Calculated properties

an O vacancy near the interface of orthorhombic HfO2(100) on amorphous Al2O3, 0.1 Å into the orthorhombic HfO2 from interface 2, at a site bonded to 1 Al + 2 Hf by DFT-r2SCAN (remark: one site in one model; a metastable level in HSE06; includes a wider rearrangement of the stack; the same calculation in HSE06 missed its lab check) => thermodynamic transition level (-1/-2) with respect to the valence band maximum of orthorhombic HfO2 4.56 eV
an O vacancy with added NH near the interface of orthorhombic HfO2(100) on amorphous SiO2, 0.3 Å into the orthorhombic HfO2 from interface 1 by HISS (remark: one site in one model; the passivant doesn't stay bonded at the defect; includes a wider rearrangement of the stack; its depth differs with its charge; the same calculation in HSE06 missed its lab check) => thermodynamic transition level (+4/+3) with respect to the valence band maximum of orthorhombic HfO2 1.57 eV, thermodynamic transition level (+3/0) with respect to the valence band maximum of orthorhombic HfO2 2.35 eV